HSE06 predicts that a boron interstitial defect (B_i) in diamond (carbon) (remark: the guest may have taken a host atom's site) has a r_min(B–C), charge state q = 0 of 1.57 Å, a r_min(B–C), charge state q = -1 of 1.55 Å and a r_min(B–C), charge state q = -2 of 1.55 Å.
DD-RSH-CAM gives a boron atom occupying a silicon lattice site (B_Si) in 3C-silicon carbide (remark: this charge state isn't settled) a r_min(B–C), charge state q = 0 of 1.74 Å and an off-centre displacement of the B atom at charge 0 of 0.02 Å.